Calculated properties

SnCu2Ag in P2_1/m, no. 11; DFT-PBE; E_form 0.04 eV per atom